Simulation summary

Formula; Symmetry; Theory; Remark; ΔE_mix vs. I4/mmm RbCl2 and I4/mmm RbI2 [meV atom⁻¹]
Cl1 I7 Rb4; No. 38; DFT-LDA; doubtful: the cell and its end members may not have kept one structure; 23.02